Computed values

Formula, Symmetry, Theory, Formation energy [eV per atom]
MnFe2, I4/mmm, r2SCAN, 0.10
CuZnIn2, "Amm2, No. 38", r2SCAN, 0.03